Simulation summary

r2SCAN on HSE06 geometries predicts that a substitutional manganese dopant in silicon (Si) (charge 0, spin 3/2, about C3v symmetry, nucleus: Si with 4 Si at 2.36 to 2.37 Å, 5.94 Å from the atom with the most spin, mean of 6 alike) (remark: may be spin-contaminated; the isotropic part lacks core polarization) has an A_iso(²⁹Si) of 3.17 MHz and an anisotropic ²⁹Si hyperfine constant b (A∥ = a + 2b) of 0.85 MHz.
r2SCAN on HSE06 geometries gives a vacancy on the silicon sublattice adjacent to titanium on the silicon site in 4H-silicon carbide (4H polytype, charge -3, spin 1/2, on the hexagonal site of Si and the quasi-cubic site of Si, about C1 symmetry, nucleus: Si with 4 C at 1.83 to 1.91 Å, 1.83 Å from the atom with the most spin, the lower in isotropic coupling's size of 2 such) (remark: the isotropic part lacks core polarization) an A_iso(²⁹Si) of 30.2 MHz and an anisotropic ²⁹Si hyperfine constant b (A∥ = a + 2b) of 0.89 MHz.